DFT results

Crystal	System	Functional	Remark	Activation barrier (from the adsorbed state) [eV]	Transition-state energy (relative to the separated reactants) [eV]
hydroxylated m-HfO2(-111) with 2.3 terminal OH, 2.3 bridging OH and 2.3 H2O per nm²	reaction O-H* + BCl3 → O-BCl2* + HCl (first ligand exchange), lateral cell size 1.31 nm²	RPBE//r²SCAN+rVV10	r2SCAN+rVV10 missed its lab check on barriers; a lower path may exist; other bonds change too	0.86	0.14